Simulation summary

| compound | space group | case | functional | remark | result |
|---|---|---|---|---|---|
| PdCo3SiGe3 | Cm | (010) surface, 3.6 Å film | PBEsol | doubtful: this method may have relaxed the cell to another structure than the given one | surface energy per unit area 1.54 J m-2 |
| hexagonal Mn2AsSb | P-6m2 | - | LDA | - | average DOS within approximately ±0.4 eV of the Fermi level 0.897 states/eV per atom; degree of spin polarisation around EF -35.68 %; largest on-site spin moment 2.486 μB |
| monoclinic Rh2Cu5 | C2/c | (100) facet, 11.4 Å slab | PBEsol | - | average DOS within approximately ±0.2 eV of the Fermi level 1.143 states/eV per atom |
| monoclinic Cu2CdSnS4 | C2 | - | PET-MAD-S 1.6 (machine-learned potential) | - | V/N 21.2 Å^3/atom |
| Pb3S2Br2 | - | (001) film, about 8 Å thick (on the ordered crystal's own axes), with I for the outermost Br | PBEsol | - | electron affinity (EA) 3.78 eV |
| 2H-TaS2 | P63/mmc | P substituting for S (P_S), substituted fraction x = 1/16 | r²SCAN+D3(BJ) | - | lattice constant a 3.327 Å; unit-cell parameter c 11.94 Å; average of the 3 shortest interatomic distances from the doping site 2.453 Å; change in cell volume per atom -0.846 % |
| Nb2Mo3 | C2/m | (100) surface, 6.5 Å film | PET-OMat-S (machine-learned potential) | - | surface energy per unit area 2.56 J m-2 |
| rhombohedral NaGeP | R3m | neutral native Na interstitial (Na_i), 48 atoms per supercell, pure elements as reference | HSE06 | doubtful: it includes the strain energy of another functional's geometry | formation enthalpy 1.63 eV |
| Sc2PtPdGa4 | - | (010) film, about 8 Å thick (on the ordered crystal's own axes), with In for the outermost Ga | PBEsol | - | WF 4.35 eV |
| orthorhombic perovskite NaFeF3 | - | (001) facet, 8.1 Å slab | WC | doubtful: it includes the strain energy of another functional's geometry | surface energy per unit area 0.56 J m-2 |
| cubic NiAl12 | Im-3 | neutral vacancy on the Ni sublattice (V_Ni), calculated in a cell of 52 atoms | HSE06 | - | average DOS within approximately ±0.4 eV of the Fermi level 0.339 states/eV per atom |
| trigonal Zn2InSb2 | P-3m1 | (10-11) facet, 13.4 Å slab | r2SCAN | - | mean nearest-neighbor separation 2.753 Å; geometric slab thickness excluding atomic radii 11.26 Å; closest atom–atom distance 2.614 Å |
| monoclinic Cu3Sc2InO6 | C2/m | - | optPBE-vdW | - | bulk modulus B0 128 GPa |
| MnCo5Al4 | P4/mmm | neutral Al vacancy (site 1 of 2), 40-atom cell | vdW-DF2 | - | average DOS within approximately ±0.4 eV of the Fermi level 0.612 states/eV per atom; degree of spin polarisation around EF 25.79 %; total magnetic moment per cell 17.07 μB; largest on-site spin moment 2.962 μB |
| V2Ru3 | I4/mmm | neutral V vacancy, 25-atom cell | HSEsol | - | average DOS within approximately ±0.4 eV of the Fermi level 0.411 states/eV per atom |
| tetragonal Hf2CrIn | P4/mmm | (110) facet, 11.5 Å slab | PBEsol | - | average DOS within approximately ±0.2 eV of the Fermi level 0.932 states/eV per atom; degree of spin polarisation around EF -16.81 %; largest on-site spin moment 1.528 μB |
| tetragonal Cd5Se3Te2 | I-4m2 | (100) facet, 6.6 Å slab | HISS | - | electron affinity (EA) 3.74 eV |
| monoclinic Hf2Sn2Ge4SO15 | Cm | intermediate defect pair | HSE12+SOC | - | calculated widest DOS gap near the Fermi level EF 2.387 eV; calculated energy gap between occupied and unoccupied states 2.387 eV |
| tetragonal SrCuNiP2 | I-4m2 | (100) facet, 12.0 Å slab | rMS-RPBEl | - | WF 3.20 eV |
| trigonal Co7Ni2Cu | P3m1 | - | PBEsol+DMFT | - | highest long-lived on-site d-electron moment in the paramagnetic (PM) phase 0.768 μB; max. d-shell μ_inst 1.610 μB |
| tetragonal Cs2CaCl2I2 | I4/mmm | Te substituting for I (Te_I), substituted fraction x = 1/10 | TM | - | calculated widest DOS gap near the Fermi level EF 3.458 eV; calculated energy gap between occupied and unoccupied states 0.000 eV |
| monoclinic KTlS | P21/m | (100) facet, 16.7 Å slab | HSE06 | - | calculated minimum direct band gap 2.360 eV |
| tetragonal Cu9Zn2Ge | P4/mmm | neutral Zn on the Ge site (Zn_Ge), 48 atoms per supercell, pure elements as reference | PBEsol | - | formation enthalpy -0.16 eV |
| orthorhombic MgInBr3 | Pnma | (010) facet, 7.8 Å slab | AM05 | doubtful: it includes the strain energy of another functional's geometry | surface energy per unit area 0.18 J m-2 |
| Na3FeSiCO7 | P21/m | - | PBEsol | not the ground state | G_VRH 25.56 GPa; E_Hill 68.38 GPa; largest on-site spin moment 3.841 μB; νH 0.338; polycrystalline longitudinal elastic wave velocity vl 5.847 km/s; transverse acoustic velocity vT in polycrystalline form 2.896 km/s |
| Mg2ZnSi | Amm2 | (010) surface, 11.7 Å film | PET-OMAD-S (machine-learned potential) | - | surface energy per unit area 0.89 J m-2 |
| tetragonal SmNi2Si2 | I4/mmm | neutral Si on the Ni site (Si_Ni), calculated in a cell of 25 atoms | PBEsol | - | average outward displacement of the defect's nearest neighbors 0.121 Å; largest displacement of a host atom 0.122 Å |
| beta-KP2BiSe6 | - | neutral vacancy on the Se sublattice (V_Se) (site 6 of 6), 40 atoms per supercell, pure elements as reference | LDA | doubtful: it includes the strain energy of another functional's geometry | formation enthalpy 0.95 eV |
| ilmenite-type ZnSiO3 | R-3 | Pt substituting for Zn, 12.5% Pt | MVS | - | total magnetic moment per cell 2.018 μB; largest on-site spin moment 1.527 μB |
| monoclinic BaCuSnSb | P21/m | neutral vacancy on the Ba sublattice (V_Ba), calculated in a cell of 32 atoms | r2SCAN | - | average DOS within approximately ±0.4 eV of the Fermi level 0.384 states/eV per atom |
| Ba2Ag4Bi3Sb | P-4m2 | neutral Ba vacancy, 30-atom cell, from the pure elements | r2SCAN | - | formation enthalpy 4.00 eV |
| orthorhombic Cs2HgClBr3 | Immm | - | DD-r²SCANH | - | calculated widest DOS gap near the Fermi level EF 3.422 eV; calculated energy gap between occupied and unoccupied states 3.422 eV |